Calculated properties

## amorphous phase of InGaZnO4 (270 K/ps quench), In atom (bonded to 4 O; to 5 O without the defect; 3.67 Å from the defect) at an O vacancy (charge +2; the missing O was bonded to 1 In and 2 Ga; nearest metals Ga at 1.6 Å, Ga at 2.1 Å, In at 2.3 Å, In at 3.3 Å and Zn at 3.6 Å)
LAK on r2SCAN geometries results
remark: such values missed their lab check, which had only other elements; a learned potential made the glass; includes a lasting rearrangement of the glass
¹¹⁵In NQCC (C_Q): 230 MHz